S at the (11-21)[1-100] symmetric tilt grain boundary in hcp Ru, substituting for Ru, 4.77 solute atoms per nm²
functional: DFT-r2SCAN
min. S-Ru interatomic distance, d_min: 2.31 Å
Q_Bader of solute S: -0.54 e
increase in normal expansion over the pure, solute-free grain boundary: -0.08 Å

S at an asymmetric GB (Σ75, 52.2°, (3 -4 0)/(2 -11 10)) in RuAl (CsCl prototype), lowest-energy solute arrangement identified, 3.0 per nm²
functional: DFT-r2SCAN
remark: the solute changed the boundary's structure
min. S-Ru interatomic distance, d_min: 2.19 Å
average Voronoi volume of the S solute atoms: 12.8 Å³